Simulation summary

Formula & Case & Functional & Remark & Effective two-electron correlation energy (U_eff) [eV] \\
\hline
nitrogen incorporated in place of oxygen in an amorphous InGaZnO4 network quenched at 270 kelvin per picosecond & nearest neighbors of the original O atom: Ga (1.83 Å), Zn (2.02 Å), In (2.14 Å), In (2.21 Å) & r²SCAN & a learned potential made the glass; not checked against measurements, and a related check on crystals missed; a single hole may be bound too weakly; one site in one model & 0.46 \\